Task: estimate the PBEsol result for V_Ge⁰ (next to 4 Ge) in ordered Sn₀.₂₅Ge₀.₇₅ (space group No. 186) (32-atom cell, Sn-rich).
Answer: defect formation enthalpy ΔHf 1.3 eV

Task: estimate the LDA result for a slab cut parallel to the (112̄0) plane of Bi1 K1 S2 (about 10 Å thick, with Ag for the outermost K).
Answer: calculated E_gap 0.7 eV